Computed values

otherwise H-terminated Si(110), band of the Si-N stretch of NH2 bonded to Si (one mode per cell) at the reacting site after the step NH3(g) → NH2* + H* (at two bonded surface atoms (bare Si and bare Si)), slab model with a cell area of 1.3 nm² by DFT (PBEsol) (remark: the product may have lower forms) => mean length of the bonds involved in the stretch 1.738 angstrom
Ga diffusion along the (11-21)[1-100] symmetric tilt grain boundary in hcp Ru by DFT (PBEsol) (remark: the same calculation in r2SCAN missed its lab check) => E(substitutional Ga) − E(most stable Ga state there) 0.00 eV, energy of the Ga_Ru–v_Ru pair above the most favourable Ga configuration there 1.88 eV
single Ni atom adsorbed on the Au(111) surface at a biaxial tensile strain of 3% by r2SCAN+rVV10 (remark: functionals disagree on its spin) => d_min(adatom–Au) at the saddle point of the lowest-energy hopping path 2.43 angstrom, transition-state height above the clean surface's topmost atom, for the lowest-barrier hop 1.56 angstrom, Bader charge at the saddle point of the lowest-barrier hop 0.40 e, magnitude of the Hirshfeld atomic spin population N↑ − N↓ of the adatom at the easiest hop's saddle point 1.11 Bohr magnetons
intermediate II of the aqueous-phase cleavage of Hf–O in Hf(OH)₃–OHf(OH)₃ (HfO₂ cluster) by HF₂⁻ together with NH₄⁺, 3 further explicit waters, etchant at 1 mol/L, its parts already together, a path on which the metal first binds the new group; at this point: with the bond whole and a new group other than water on the metal by B3LYP-D4/C-PCM => length of the Hf–O bond to the leaving group 2.187 angstrom
amorphous phase of In-Ga-Zn-O with 1:2:1 cation stoichiometry, O atom (bonded to 2 Ga and 1 Zn at 1.82 to 1.93 Å) (the higher in coupling of 2 such), undefected host, quenched structure no. 7 by LAK on r2SCAN geometries (remark: such values missed their lab check; a learned potential made the glass) => electric quadrupole coupling constant C_Q of the O-17 nucleus 5.01 MHz
Fe_6 supported on β-Si₃N₄ (101̄0) with 4.5 NH₂ per nm² and 4.5 NH per nm², most stable cluster geometry obtained, surface reaction not included by HSE06+D3(BJ)//r2SCAN+rVV10 (remark: the same calculation in r2SCAN+rVV10 missed its lab check; may include a change of the surface itself; rests on an intact structure that is metastable against reacting with the surface; the program warned about an electronic state) => energy gain per atom on clustering of isolated adatoms (positive if clustering is favorable) 1.08 eV
lone Y ad-atom on Zn(0001) by RPBE (remark: the same calculation in r2SCAN+rVV10 missed its lab check on barriers) => E_d (hopping, easiest direction) 0.607 eV
[Ge(C₃H₂O₄)(H₂O)](aq), trigonal pyramidal, singlet, ligand bound by 2 carboxyl O; ligand, in any protonation state: malonate by B3LYP-D4/C-PCM with no outer waters => highest normal-mode frequency (harmonic) 3780 cm^-1
monoclinic zirconia, gallium-on-zirconium substitution (Ga_{Zr}), charge +2, spin 3/2, about C1 symmetry, nucleus: O with 3 Zr at 2.09 to 2.17 Å and 1 O at 2.30 Å, 5.15 Å from the atom with the most spin by r2SCAN on HSE06 geometries (remark: a lower, rearranged state exists; in a test radical the isotropic part was over 25% off the all-electron value) => isotropic part of the ¹⁷O hyperfine tensor -20.3 MHz, anisotropic part b of the ¹⁷O hyperfine interaction (A∥ = a_iso + 2b) -16.6 MHz
wurtzite AlN in P63mc, Sc on Al's site next to a vacancy of N, charge 0, spin 1/2, about Cs symmetry, nucleus: N with 4 Al at 1.89 to 1.92 Å, 3.58 Å from the atom with the most spin, mean of 2 alike by HSE06 hybrid DFT => integrated p spin density inside the atomic PAW sphere 0.007 electrons
ferroelectric Pca21-phase Hf₀.₇₅Zr₀.₂₅O₂ with uncompensated V_O (6.25% of O sites), zero pressure, single Hf₂₄Zr₈O₆₀ SQS realization, uniform (no nucleation or domain walls) switching through the tetragonal phase by r2SCAN meta-GGA (remark: not checked against measurements) => switching barrier E_b 83.0 meV per formula unit, energy of the switched state referenced to the as-built state, dopants staying on the same sites 11.6 meV per formula unit
sublimation Cd2(C7H14NS2)4(s) → Cd2(C7H14NS2)4(g) (C7H14NS2 has SMILES CC(C)N(C(=S)[S-])C(C)C), molecular crystal, space group P21/c, Z = 2 in the primitive cell by PBE0-D4//rev-vdW-DF2 (remark: the same calculation in rev-vdW-DF2 missed its lab check on differences between like compounds) => electronic sublimation energy (no vibrational corrections) 232.3 kJ/mol, subl. enthalpy (298 K) 229.3 kJ/mol, D4 dispersion contribution to the static sublimation energy 235.0 kJ/mol
clean Rh(111), band of the skeletal bend at C bonded to Co, O and three Rh (mixed with the antisymmetric Co-C stretch of CH bonded to two C and Co; antisymmetric Rh-C stretch of C bonded to Co, O and three Rh; one mode per cell) at the reacting site after the step CoCp(CO)2 → Co(C5H5)(CO)* + CO*, slab model with a cell area of 1.0 nm² by r2SCAN+rVV10 (remark: such values missed their lab check in r2SCAN+rVV10; the product may have lower forms) => harmonic frequency 365 cm^-1, ω_harm (D in place of H) 355 cm^-1
zinc-blende GaP in F-43m, N on P's site next to a vacancy of P, charge 0, spin 1/2, about C1 symmetry, nucleus: Ga with 3 P at 2.38 to 2.48 Å, 3.94 Å from the atom with the most spin by DD-PBE0 on HSE06 geometries (remark: this charge is never the stable one) => net unpaired spin inside the atomic Voronoi polyhedron 0.071 electrons
rutile GeO2 in P42/mnm, Os on Ge's site, charge +2, atom: O with 2 Ge at 1.90 to 1.97 Å and 1 Os at 1.92 Å, 1.9 Å from the defect by PBEsol ΔSCF on r2SCAN geometries (remark: such values missed their lab check; less sure, as charge may have moved towards the hole) => binding-energy shift of the O 1s photoemission peak from its position in the defect-free material 0.80 eV
the aqueous cleavage of the Ti-N bond of Ti(NH2)3-NHTi(NH2)3 (a cluster model of a nitrogen-rich nitride of Ti) by H3PO4, 3 further explicit waters, etchant at 1 mol/L, a path on which the metal first binds the new group by ωB97M-V/SMD//B3LYP-D4 (remark: this method missed its lab check; the metal has fewer neighbors than in many solids, so may react far more easily than its film; the metal may hold too few waters; ωB97M-V's barriers on metals are below measured ones; forms with a further bridge, which can be much lower, were left out) => gas-phase electronic contribution to the activation free energy at 25 °C -38.0 kJ/mol, continuum solvation contribution to ΔG‡ at 25 °C 99.6 kJ/mol, thermal enthalpy contribution to ΔG‡ at 25 °C -1.1 kJ/mol, entropic contribution (−TΔS‡) to the Gibbs free energy of activation at 25 °C 2.4 kJ/mol
(111) surface of BaF₂, reaction Ba* + F* + HNMe2(g) → Ba(NMe2)* + HF(g) at a top Ba atom (originally bonded to 7 F), in-plane supercell area: 1.48 nm2 by RPBE//r2SCAN+rVV10 (remark: not checked against measurements) => ΔE_uptake of the ligand 2.60 eV
clean GaAs(110) surface, reaction Te(C2H5)2(g) → TeC2H5* + C2H5* (dissociative adsorption; TeC2H5 goes to the Ga atom and C2H5 to the As atom) at two bonded surface atoms (bare Ga and bare As), 1.35 nm² simulation cell by RPBE//r2SCAN+rVV10 (remark: r2SCAN+rVV10 missed its lab check on barriers) => forward reaction barrier from the adsorbed state 1.70 eV, transition-state energy relative to the separated reactants 1.41 eV, ΔE‡_rev 1.65 eV
the reaction SiH3CH3* → SiH2CH3* + H* on Si-terminated tetragonal WSi2(112) precovered with 16.9 F per nm², 1.24 nm² cell by harmonic transition-state theory on rev-vdW-DF2 (remark: this method missed its lab check on clean surfaces' barriers; the layer has a lower arrangement that the search missed; the surface itself rearranges; counts from the reactant's rearranged layer; the top may be too high, as its layer is in a higher form than the reactant's; may include a further rebuilding of the surface) => log10(s_r) at 300 °C, with s_r the reactive sticking coefficient without blocking by the layer -17.4
aqueous-phase hydrolysis of the Si-O linkage by H₃O⁺ in the Si(OH)F₂-OSiH₃ cluster representing SiO₂, extra explicit waters: 6, etchant: 1 M, mechanism: associative by ωB97M-V/C-PCM//B3LYP-D4 (remark: this method missed its lab check; in ωB97M-V/SMD it lies below a neighboring minimum, so is no barrier from that side; probably too high, as the hydronium must stay beside the bond) => fourth transition-state free energy with respect to infinitely separated reactants (silicon–oxygen bond cleavage, 25 °C) 65.6 kJ/mol
an extra Ir atom in amorphous GeSe, Fermi level at mid-gap by r2SCAN+rVV10 on r2SCAN geometries (remark: not checked against measurements; a learned potential made the glass) => preferred charge state 1 e
OH/H-terminated Ge(100)-(2×1) (one of each per dimer, all OH on the same side of the dimer row), Si atom (in Cl3Si; bonded to 3 Cl, and to O of the surface) of the adsorbed product of the step O-H* + SiCl4 → O-SiCl3* + HCl, coverage = 0.78/nm2 by PBEsol ΔSCF on r2SCAN+rVV10 geometries (remark: its lab check passed, but had no case like this; the product may have lower forms) => Si 2p3/2 BE (vs. E_vac of the adsorbate-free surface, one-point calibration to experiment) 107.87 eV
the reaction SiHI3* → SiI3* + H* on Co/Si-terminated CoSi2(110) by RPBE//rev-vdW-DF2 (remark: it probably has a faster way to split; the saddle is mainly another motion than the bond's breaking; the reactant is unbound in this method, so this means little; the top lies below the separated reactants or products) => activation barrier relative to the adsorbed reactant -0.04 eV
elementary step Al(CH₃)Cl₂* → Al(CH₃)Cl* + Cl* on the Al/Cu-terminated θ-CuAl₂(101) surface by rev-vdW-DF2 (remark: this method missed its lab check) => activation barrier relative to the adsorbed reactant 0.08 eV, transition-state energy relative to the gas-phase reactant -1.33 eV